DFT results

1. ordered Hf<sub>4.5</sub>Zr<sub>1.5</sub>Re (space group P6<sub>3</sub>/mmc): a learned potential, which relaxed it where DFT didn't volume, as a learned potential alone relaxes it 21.47 Å³ per atom, formation energy, as a learned potential alone relaxes it 0.021 eV per atom, energy above rivals, as a learned potential alone relaxes it 136 meV per atom